monoclinic hafnium(IV) oxide, defect pair of Ta replacing Hf and Ca replacing Hf, charge-state-specific ground-state geometry by HSE06 (remark: the pair may not be bound; the supercell may bias an open shell's anisotropy; not checked against measurements) -> strain derivative of the defect formation energy, dE_f/dε, for biaxial tension in the (001) plane, q = -3, EF at the VBM -259 meV/%, strain sensitivity of the charged-state formation energy at the VBM, q = -3, uniaxial tensile stress along [100], signed per unit tensile strain -176 meV/%
on-surface decomposition of Al(CH3CH(CH2)CH3)3I* to Al(CH3CH(CH2)CH3)2I* and CH3CH(CH2)CH3* on the Al-terminated D023 ZrAl3(110) slab by r2SCAN+rVV10//rev-vdW-DF2 (remark: the same calculation in rev-vdW-DF2 missed its lab check; an adsorbate has partly split; an earlier saddle may be higher; the saddle is mainly another motion than the bond's breaking) -> activation energy from the adsorbed reactant 0.88 eV